First-principles data

| compound | symmetry | case | theory | remark | result |
|---|---|---|---|---|---|
| Al3 Ta1 | I4/mmm, no. 139 | Ta_{Al}, site of multiplicity 4 and symmetry -4m2, D022 structure | RPBE + dilute-defect thermodynamics | not checked against measurements | effective formation energy at 300 °C in the stoichiometric crystal 1.52 eV; E_f^eff (300 °C, 0.2 at.% excess Al) 3.07 eV; E_f^eff (300 °C, 0.2 at.% excess Ta) 0.36 eV |
| Al5 W1 | P6_322, no. 182 | Al_{i}, Al-Al dumbbell on Al's site, lowest such form found | r2SCAN + dilute-defect thermodynamics | not checked against measurements | effective formation energy at 300 °C in the stoichiometric crystal 4.70 eV; E_f^eff (300 °C, 0.2 at.% excess Al) 4.46 eV; E_f^eff (300 °C, 0.2 at.% excess W) 5.00 eV |
| TiSi2 | Fddd | Ti on Si's site, with a the shortest axis and c the longest | r2SCAN + dilute-defect thermodynamics | not checked against measurements | effective formation energy at 300 °C in the stoichiometric crystal 2.35 eV; E_f^eff (300 °C, 0.2 at.% excess Si) 5.56 eV; E_f^eff (300 °C, 0.2 at.% excess Ti) 0.00 eV |
| Al1 Cu3 | Pmmn, no. 59 | Cu_{Al}, with the a axis shorter than b | RPBE + dilute-defect thermodynamics | not checked against measurements | effective formation energy at 300 °C in the stoichiometric crystal 0.32 eV; E_f^eff (300 °C, 0.2 at.% excess Al) 0.58 eV; E_f^eff (300 °C, 0.2 at.% excess Cu) 0.07 eV |
| Rh2Si | Pnma | interstitial Si, Si-Rh dumbbell on Rh's site, lowest such form found | RPBE + dilute-defect thermodynamics | not checked against measurements | effective formation energy at 300 °C in the stoichiometric crystal 3.65 eV; E_f^eff (300 °C, 0.2 at.% excess Rh) 4.54 eV; E_f^eff (300 °C, 0.2 at.% excess Si) 1.95 eV |
| Al1 Pt1 | P2_13, no. 198 | Al_{i}, in an open site, not as a dumbbell, lowest such form found | PBEsol + dilute-defect thermodynamics | not checked against measurements | effective formation energy at 300 °C in the stoichiometric crystal 5.11 eV; E_f^eff (300 °C, 0.2 at.% excess Al) 3.96 eV; E_f^eff (300 °C, 0.2 at.% excess Pt) 5.89 eV |